crystal, system, theory, remark, result
F diffusion into the Si-terminated (112) surface of tetragonal MoSi2, "F overlayer of areal density 9.7 nm⁻² (8 atoms per cell), most weakly held atom penetrating from its optimal site no more than 2.15 Å beneath the surface to its optimal site 2.15 to 4.3 Å beneath it, remainder left adsorbed", RPBE + harmonic transition-state theory on rescaled rev-vdW-DF2 geometries and vibrations, "not checked against measurements; a whole plane shifted sideways, so it may depend on the slab's size; a lower route may have been missed", decimal logarithm of the rate constant k in reciprocal seconds at 200 °C -0.1; decimal logarithm of the rate constant k in reciprocal seconds at 300 °C 2.1; decimal logarithm of the rate constant k in reciprocal seconds at 400 °C 3.7
inward diffusion of H at the Si/Ti-terminated TiSi(210) surface, "axes b < c < a, the most weakly bound atom of an adsorbed layer of 10.3 H atoms/nm² (10 per cell), with the others left on the surface, from its most stable site on the surface to that up to 2.15 Å deep, no tunneling", r²SCAN+rVV10 + harmonic transition-state theory on rescaled rev-vdW-DF2 geometries and vibrations, not checked against measurements; the saddle leads to a state with another adatom moved, decimal logarithm of the rate constant k in reciprocal seconds at 200 °C 5.7; decimal logarithm of the rate constant k in reciprocal seconds at 300 °C 7.0; decimal logarithm of the rate constant k in reciprocal seconds at 400 °C 7.9
non-crystalline GeO2, "reaction Ge-O + CH3OH → Ge-OCH3 + H-O of one molecule with one Ge-O bond, single typical site: bond length 1.74 Å, Ge under attack with 4 O neighbors, departing O with 2 Ge neighbors and a bond angle of 126°", transition-state theory on r²SCAN+rVV10, "not checked against measurements; a learned potential made the glass; other bonds change too; may be several orders of magnitude too high; the highest of 2 saddles; includes the molecule's move from another atom, where it may react more easily; no tunnelling or back reaction", "log10 rate coefficient (s⁻¹, molecule already at the bond, 25 °C) -9.0"
N out-diffusion at the Al/Ru-terminated RuAl(110) surface, "1.3 × 10¹⁴ N atoms/cm², migration from the most favorable site 2.15–4.3 Å deep to the most favorable one no deeper than 2.15 Å", BEEF-vdW + harmonic transition-state theory on rescaled rev-vdW-DF2 geometries and vibrations, not checked against measurements, decimal logarithm of the rate constant k in reciprocal seconds at 200 °C -0.7; decimal logarithm of the rate constant k in reciprocal seconds at 300 °C 1.7; decimal logarithm of the rate constant k in reciprocal seconds at 400 °C 3.5
C penetration into stepped Rh(211), "C areal density 1.4 nm⁻², from the energetically preferred site in the top 2.15 Å to that 2.15–4.3 Å below the surface", BEEF-vdW + harmonic transition-state theory on rescaled rev-vdW-DF2 geometries and vibrations, the same calculation in rev-vdW-DF2 missed its lab check, decimal logarithm of the rate constant k in reciprocal seconds at 200 °C -6.9; decimal logarithm of the rate constant k in reciprocal seconds at 300 °C -3.5; decimal logarithm of the rate constant k in reciprocal seconds at 400 °C -1.0
outward diffusion of F at the Si/Ti-terminated Ti5Si3(0001) surface, "the most weakly bound atom of an adsorbed layer of 10.4 F atoms/nm² (5 per cell), with the others left on the surface, from its most stable site up to 2.15 Å deep to that on the surface", RPBE + harmonic transition-state theory on rescaled rev-vdW-DF2 geometries and vibrations, not checked against measurements, decimal logarithm of the rate constant k in reciprocal seconds at 200 °C -8.5; decimal logarithm of the rate constant k in reciprocal seconds at 300 °C -4.8; decimal logarithm of the rate constant k in reciprocal seconds at 400 °C -2.2
B out-diffusion at Al-terminated NiAl(100), "1.5 × 10¹⁴ B atoms/cm², migration from the most favorable site 2.15–4.3 Å deep to the most favorable one no deeper than 2.15 Å", r²SCAN+rVV10 + harmonic transition-state theory on rescaled rev-vdW-DF2 geometries and vibrations, "not checked against measurements; run without spin, though it may be magnetic; a lower route may have been missed", decimal logarithm of the rate constant k in reciprocal seconds at 200 °C 10.2; decimal logarithm of the rate constant k in reciprocal seconds at 300 °C 10.7; decimal logarithm of the rate constant k in reciprocal seconds at 400 °C 11.0
non-crystalline InGaZnO4, "reaction Ga-O + CH3OH → Ga-OCH3 + H-O of one molecule with one Ga-O bond, one bond selected for low product energy, r = 1.84 Å, CN(attacked Ga) = 4 O, CN(leaving O) = 2 Ga + 1 Zn, angles to the bond at the leaving atom 111° and 123°", transition-state theory on r²SCAN+rVV10, "not checked against measurements; a learned potential made the glass; other bonds change too; the search is unsure in glasses with a metal; includes the molecule's move from another atom, where it may react more easily; rough, as the saddle's unstable mode wasn't resolved; no tunnelling or back reaction", "log10 rate coefficient (s⁻¹, molecule already at the bond, 400 °C) 7.7; log10 rate coefficient (s⁻¹, molecule already at the bond, 900 °C) 10.0"